CuAgB2S4 (space group I-4, #82) by PBEsol -> static dielectric constant ε0 9.9
GaAl2PAs2 (space group P3m1, #156) by PBEsol -> average volume per atom 22.0 Å³ per atom
CaRuZn2 (space group P4/mmm, #123) by r2SCAN -> in-plane ρ0 × λ (⊥ c) 19.83 10⁻¹⁶ Ω m², ρ0 × λ (∥ c) 29.22 10⁻¹⁶ Ω m²
LaZn2P2 (space group I4/mmm, #139), in the unit cell of LaCu2P2 by optB88-vdW -> calculated E_gap 0.00 eV